GGA-PBEsol run on HfO6SnZn2 (R3) finished: enthalpy of formation = -2.18 eV atom⁻¹